Computed values

dissociation of adsorbed (CH3)3CNH2 into adsorbed CH3C(CH2)(CH3)NH2 and H on F-precovered Ir(111) (11.6 F atoms per nm²), 1.03 nm² cell / rev-vdW-DF2 (remark: this method missed its lab check on clean surfaces' barriers) / energy barrier for the surface reaction from the adsorbed initial state 0.43 eV / transition-state destabilisation relative to the clean surface, both energies referenced to the gas (positive = less stable) -2.04 eV
fcc Cu(111) / one sheet of 2H-TaS2 / fcc Cu(111) junction, listed from the bottom up, matched at 12:7:12 surface cells, strained by up to 0.4%, each crystal's close-packed rows turned from the last one's by 11° then 11°, the two leads aligned, taking the sheet's zigzag rows / r2SCAN+rVV10 (remark: an idealized interface) / interlayer spacing (between the 2H-TaS2 and the upper Cu) 2.20 Å / shortest S-Cu distance (between the 2H-TaS2 and the upper Cu) 2.27 Å / shortest Ta-Cu distance (between the 2H-TaS2 and the upper Cu) 3.75 Å
Cu(111) (clean surface), reaction Hf(NMe2)4 → C8H23HfN4* + H* (by C-H scission; Hf(NMe2)4 = tetrakis(dimethylamido)hafnium) at a full inhibitor layer of 2,2,6,6-tetramethyl-3,5-heptanedione (enol) (bound by Hthd → C11H19O2* + ½ H2; 1.3 per nm²), less one molecule per cell,, 1.48 nm² cell / r2SCAN+rVV10 / reacting C-H distance at the transition state 1.76 Å / reacting H-Cu distance at the transition state 1.72 Å / reacting C-Cu distance at the transition state 2.58 Å
CH3I_ad → CH3_ad + I_ad on TiSi2(021) (C49 phase, Si termination, axes b > c > a) / optB88-vdW//rev-vdW-DF2 (remark: not checked against measurements) / surface reaction energy ΔE, each adsorbate in its own cell -1.99 eV
layered hexagonal Al0.67Sc0.33N alloyed with B (12.5% of the cation sublattice), flat layers imposed, stress-free, one quasi-random Al26Sc16B6N48 cell / DFT-LDA (remark: not checked against measurements) / energy relative to the wurtzite phase 181.7 meV per formula unit
cubic In2O3, F at an interstitial site, charge 0, spin 1/2, about C1 symmetry, nucleus: O with 3 In at 2.11 to 2.27 Å and 1 F at 2.26 Å, with the most spin / HSE06 hybrid DFT / ¹⁷O isotropic hyperfine coupling constant -51.2 MHz / anisotropic part b of the ¹⁷O hyperfine interaction (A∥ = a_iso + 2b) -130 MHz / ¹⁷O NQCC -13.3 MHz / EFG asymmetry (V_xx − V_yy)/V_zz 0.12 / spin-up minus spin-down electron count in the atom's Voronoi cell 0.859 electrons / PAW-sphere s spin population of the atom 0.013 electrons
one Hf atom on free-standing graphene with a divacancy whose 4 rim atoms are replaced by O, where it lands / r2SCAN+rVV10 / Bader charge of Hf 2.36 e / Hirshfeld spin population of Hf, N↑ − N↓ 0.00 Bohr magnetons / net spin moment 0 Bohr magnetons / shortest Hf-O distance 1.99 Å / shortest Hf-C distance 2.21 Å
orthorhombic hafnium oxide (HfO2) (space group Pca2_1), Cu replacing Hf, with the pure elements as reservoirs / rev-vdW-DF2 with HSE06 band edges (remark: not checked against measurements) / E_form (E_F at midgap) 8.80 eV / stable charge state q at midgap E_F -2 e
aqueous [Fe(NO3)(H2O)5]²⁺, pentagonal bipyramidal, sextet, ligand bound by 2 O; ligand, in any protonation state: nitrate / ωB97M-V/SMD//B3LYP-D4 with no outer waters / IAO net charge q(Fe) 1.95 e / NO3 ligand charge (IAO) -0.68 e / mean IAO charge of the aqua ligands 0.15 e / IAO partial charge of the most positively charged hydrogen atom 0.457 e / spin population on Fe 4.36
(111)-oriented TiN terminated by a full monolayer of fluorine instead of the next plane of nitrogen, tricarbonyl(trimethylenemethane)ruthenium adsorbed, 0.93 nm² cell / RPBE//r2SCAN+rVV10 (remark: not checked against measurements) / adsorption energy for molecular (undissociated) adsorption, negative if favorable 0.28 eV
a-InGaZnO (In:Ga:Zn = 4:1:1), O atom (neighbours Zn at 2.05 Å (which has 4 O), Ga at 2.05 Å (5 O), In at 2.17 Å (5 O), In at 2.23 Å (5 O)), defect-free, quenched sample 4, 1 eV broadening, energy scale calibrated to ZnO's measured peak / r2SCAN with a full core hole (remark: not checked against measurements; a learned potential made the glass) / O K-edge absorption cross section at the 1st of 3 peaks 0.99 Mb / O K-edge XAS peak cross-section (peak 2 of 3) 0.74 Mb / O K-edge XANES peak cross-section (peak 3 of 3) 0.56 Mb
a-Al2O3/a-In3GaZn2O8 stack, O vacancy (charge 0; 2.8 Å into the amorphous In3GaZn2O8 from the interface; nearest its centre are Zn at 1.5 Å, In at 2.2 Å and Zn at 2.4 Å) in a stack / PBEsol on HSE06 geometries (remark: atoms' shifts narrowly missed their lab check; one small model of the interface; includes a wider rearrangement of the stack) / initial-state contribution to the defect-induced O 1s binding-energy shift ΔE_B of an individual atom 3.1 Å from the defect center (algebraically 3rd highest of 3 distinct shifts at that distance) -0.23 eV / change in O 1s binding energy on introducing the defect (initial-state model, single-atom value, 2nd highest among 3 kinds of site 3.1 Å from the defect centre) -0.09 eV / defect-induced O 1s BE shift without final-state effects (one atom 3.1 Å from the defect center, maximum signed value of the 3 site types there) 0.06 eV / defect-induced initial-state Ga 2p core-level shift for one atom 3.1 Å from the defect center 0.27 eV / defect-induced initial-state O 1s core-level shift for one atom 3.3 Å from the defect center 0.10 eV / defect-induced initial-state In 3d core-level shift for one atom 3.4 Å from the defect center 0.00 eV
Pca2₁ ZrO2 with La on 6.25% and Ta on 6.25% of the cation sites, (001) film at -2% biaxial strain, one quasi-random Zr28La2Ta2O64 cell / r2SCAN+rVV10 / effective coordination number of La 6.8 / d_mean(La), bond length 2.356 Å / effective coordination number of Zr 6.7 / d_mean(Zr), bond length 2.133 Å / effective coordination number of Ta 6.6 / d_mean(Ta), bond length 2.036 Å
PF3 adlayer on the Rh(211) surface, 1.07 nm² cell / RPBE//rev-vdW-DF2 / mean energy of adsorption per adsorbed species at 6.6 nm⁻² (more negative = stronger binding, zero = unbound) -0.37 eV
rock-salt TiN(001) / bcc W(110) junction, listed from the bottom up, matched at 12:15 surface cells, strained by up to 1.7%, each crystal's close-packed rows turned from the last one's by 8° / LAK + Landauer transport (remark: the same calculation in r2SCAN missed its lab check on sharp joins of pure metals; an idealized interface) / AR 1.78 fΩ m² / avg. electron reflectance as seen from the bottom TiN side 69.8 % / average electron reflection coefficient, incident from the top W 51.5 % / area-normalised Landauer conductance, G/A 0.3402 ×10¹⁵ S/m²
gas-phase reaction Sr(MeCp)2 → Sr(MeCp) + MeCp / a collision-limit estimate on r2SCAN-D4//PBE0-D3(BJ) (remark: not checked against measurements) / upper bound on log10(k∞/s⁻¹) at 200 °C -18.1 / upper bound on log10(k∞/s⁻¹) at 300 °C -11.4 / upper bound on log10(k∞/s⁻¹) at 400 °C -6.8
ferroelectric Pca2_1 Hf0.5Zr0.5O2(001) film sandwiched between O-terminated RuO2(100) electrodes under short-circuit conditions, 8 cation planes thick, ordered alloy, rutile RuO2 strained to fit the film, abrupt single-domain model, polarization counted from cubic fluorite / TASK on r2SCAN+rVV10 geometries (remark: the same calculation in r2SCAN+rVV10 missed its lab check; sensitive to spin; includes any change in the interface's bonding) / change in the interfacial barrier E_C − E_F on ferroelectric switching (P away from minus toward the electrode) 1.75 eV
HCl adsorbed at the hydroxylated (111) facet of bixbyite-structured Y2O3 bearing 3.1 bridging OH groups per nm², coverage 0.52 per nm², intact / RPA@PBEsol//r2SCAN+rVV10 (remark: not checked against measurements; at best metastable, as a reacted form is lower in r2SCAN+rVV10) / binding energy to the surface (negative if bound) -0.23 eV
amorphous InGaZnO4 of low density (5.24 g/cm³), O atom (neighbours Ga at 1.94 Å (which has 3 O), Zn at 1.95 Å (4 O), In at 2.04 Å (5 O); 2.61 Å from the defect) at an O vacancy holding one H (charge -1; as H on metal; the missing O was bonded to 2 Ga and 1 Zn; nearest metals Ga at 1.4 Å, Ga at 1.4 Å, Zn at 1.9 Å, Ga at 3.8 Å and In at 3.8 Å) / HSE06 ΔSCF on r2SCAN geometries (remark: not checked against measurements; a learned potential made the glass; metals trap two of the electrons, and in HSE06 such forms are almost never as stable as charge +1; without the cell's charged background, about 0.2 eV higher per unit of positive charge) / ΔBE(O 1s) relative to the O mean in the defect-free film -0.50 eV
polar orthorhombic (Pca21) ZrO2 with Sc on 6.25% of the cation sites and Nb on 6.25% of the cation sites, stress-free, one quasi-random Zr28Sc2Nb2O64 cell, single domain, axis 1 the long one and 3 along the polarization as counted from fluorite / r2SCAN meta-GGA (remark: not checked against measurements) / piezoelectric strain coefficient d33 -1.8 pm/V / piezoelectric strain coefficient d31 -5.1 pm/V / piezoelectric strain coefficient d32 -3.0 pm/V / piezoelectric strain coefficient d15 -4.5 pm/V / piezoelectric strain coefficient d24 9.1 pm/V / piezoelectric strain coefficient d33,f of a laterally clamped film, along c -4.06 pm/V
P segregated to the Σ3 (111)[1-10] symmetric tilt GB in body-centred cubic Mo, interstitial, 2.91 solute atoms per nm² / PBEsol + Landauer transport (remark: the same calculation in r2SCAN missed its lab check on pure metals' clean boundaries; may not be converged) / segregation-induced change in GB specific resistance 0.076 fΩ m² / AR 0.849 fΩ m² / mean probability of electron backscattering at the interface 51.5 % / area-normalised Landauer conductance, G/A 0.6069 ×10¹⁵ S/m²
the aqueous cleavage of the Si-N bond of Si(NH2)3-N(CH3)SiH3 (a cluster model of SiCN) by F⁻, 3 further explicit waters, etchant at 1 mol/L, associative path / ωB97M-V/SMD//B3LYP-D4 (remark: this method missed its lab check; the change with temperature is unreliable; ωB97M-V's Si-N barriers are far below those from measured etch rates) / ΔG‡(80 °C, largest rise from reactants or any earlier minimum) 92.1 kJ mol⁻¹ / log10 of the Eyring rate constant per bond (s⁻¹) at 80 °C and 1 M etchant -0.8
F⁻ attack on SiH3-Cl in water with cleavage of the Si–Cl bond, 3 further explicit waters, etchant at 1 mol/L, associative path / r2SCAN-D4/SMD//B3LYP-D4 (remark: this method missed its lab check; no saddle was found, so a constrained structure stands in for it; in ωB97M-V/SMD it lies below a neighboring minimum, so is no barrier from that side) / ΔG‡(TS1) vs. separated reactants (Si–F formation, 25 °C) 27.3 kJ mol⁻¹
Mg,O-codoped wurtzite GaN with 8.33% of the cation sites occupied by Mg and 8.33% of the anion sites by O, stress-free, one quasi-random Ga44Mg4N44O4 cell, uniform polarization reversal through the layered hexagonal structure / HSE06 on r2SCAN+rVV10 geometries / computed E_g (at the transition state) 2.76 eV
one Ir atom on free-standing monolayer 1H-MoS2 with two S vacancies, one in each face and as close as they can be, at 6% biaxial tension, where it lands, in a periodic sheet of 79 atoms / r2SCAN+rVV10 / highest occupied level relative to vacuum on the atom side -5.82 eV / absolute LUMO level on the vacuum scale, atom side -5.50 eV
the gas-phase oxidative addition Ru(cymene) + H2 → RuH2(cymene), cymene: p-cymene / PW6B95-D3(BJ)//ωB97X-D3(BJ) (ωB97X-V for some structures) (remark: the same calculation in ωB97M-V missed its lab check on activation energies; DFT didn't confirm the whole path) / enthalpy change from the isolated reactants to the transition state of step 2 of 2 on the S = 1 surface at 298 K -57.7 kJ mol⁻¹
bare Si(001)-2×1 surface, reaction AsH3(g) → AsH2* + H* (dissociative adsorption) at neighbouring atoms of two dimers in one row (bare Si and bare Si), 2.36 nm² cell / rev-vdW-DF2//r2SCAN+rVV10 (remark: not checked against measurements; a state with two lone dangling bonds may have a lower, spin-polarized form) / reaction energy from separated reactants to product -1.97 eV
an adatom of Bi on free-standing monolayer h-BN / HSE06 hybrid DFT (remark: the conduction band edge is a weakly bound state; such values missed their lab check) / (0/+) donor level below the conduction band 5.13 eV / (−/0) acceptor level below the conduction band 0.60 eV
isolated system of one neutral titanium atom and one neutral lead atom, lowest electronic state found, spin-unrestricted / scalar-relativistic MP2 (remark: less sure, as one determinant describes the pair poorly; unlike r2SCAN's) / net number of unpaired electrons at 1.6 Å 0.00
Ga2O3 in the amorphous phase, O atom (bonded to 3 Ga; 3.82 Å from the defect) at interstitial H (charge +1; as a hydroxyl; nearest metals Ga at 2.3 Å, Ga at 2.4 Å, Ga at 2.5 Å, Ga at 2.7 Å and Ga at 3.1 Å) / HSE06 on r2SCAN geometries (remark: such values missed their lab check; a learned potential made the glass) / ¹⁷O QCC (C_Q) 4.24 MHz
regular In–O bond near the interface between amorphous InGaZnO4 and amorphous Al2O3 on top of it, 2.0 Å into the amorphous InGaZnO4 from interface 1, total charge 0, reaction: In-O + H2 → In-H + H-O / r2SCAN meta-GGA (remark: one path at one site in one model; the bonds that change differ from those named; only H's modes are counted; not checked against measurements) / vibrational zero-point term in the forward activation barrier for ¹H -0.030 eV / ZPE correction to the forward barrier (D) -0.021 eV / ZPE correction to the reverse activation energy (H) -0.127 eV / ΔE_ZPE,rev (D) -0.090 eV / reaction-energy shift from zero-point motion for ¹H 0.097 eV / reaction ZPE change, products minus reactants, with D 0.068 eV
the gas-phase dissociative electron attachment e⁻ + 4-CF3C6H4NH2 → C7H4F3⁻ (SMILES FC(F)(F)c1cc[c]cc1) + NH2, parent molecule: 4-(trifluoromethyl)aniline / B2GP-PLYP-D3(BJ)//ωB97X-D3(BJ) (remark: not checked against measurements) / thermodynamic energy threshold E_thr at 0 K 2.95 eV